Formula & Space group & Case & Functional & Remark & Result \\
\hline
Y$_2$CSb & P6$_3$/mmc & - & r2SCAN & - & T$_{lum}$ (film thickness 10 nm) 32 % \\
Fe3Pd12Pt & P4/mmm & - & r2SCAN+SOC & - & MCA constant 0.24 MJ/m³; MAE 0.12 meV per magnetic atom \\
Pd$_9$PtCu$_2$ & P4/mmm & - & r2SCAN & - & site-averaged Pt spin moment (incl. induced contributions) 0.27 μB \\
Ti6InSb & Pm-3 & - & r2SCAN & - & paramagnetic Curie temperature θ$_p$ 336 K \\
Cs$_4$MnAs$_2$S$_8$ & P$\bar{1}$ & - & r2SCAN+SOC & - & m$_{orb}$(Mn) for M ∥ [1 0.62 0.19] 0.005 μB; m$_{orb}$(Mn) for M ∥ [0.43 −0.37 1] 0.005 μB \\
Sb$_2$Se$_2$S & R$\bar{3}$m & hole carriers & r2SCAN+SOC & The undoped crystal's own electrons and holes change the coefficient by 10 μV/K or more up to 10¹⁸ per cm³ at 300 K, up to 10¹⁹ at 600 K and up to 10²⁰ at 900 K, and the second set's often at heavier doping and lower temperature too. Those values hang on the gap, and on giving electrons and holes the same relaxation time. r2SCAN usually makes a gap too narrow. HSE06 gives these bands a gap of 0.18 eV & Seebeck coefficient at 600 K and a carrier concentration of 1e+18 cm⁻³ 47 uV/K \\
LaSb$_3$O$_9$ & Cmcm & V$_\text{La}$ & r2SCAN with HSE06 band edges & - & number of unpaired electrons in the +3 charge state 2 \\
Zr$_2$Co$_2$Pd & P4/mbm & - & r2SCAN & With all its spins parallel, the crystal lies 1.7 meV per spin above this order in r2SCAN, which is far less than in the model. So its spins don't follow the model, and none of these values can be relied on & maximum spin-wave velocity 92 km s⁻¹ \\